Simulation summary

Task: estimate the ωB97M-V//ωB97X-D3(BJ) result for SnF4(C2H4)⁻(g) → SnF4⁻(g) + C2H4(g) (remark: not checked against measurements).
Answer: E_diss at 0 K 0.02 eV